- Po (R-3m), (11-20) surface, 11.9 Å film: HSE12 (remark: doubtful) electron work function 4.6 eV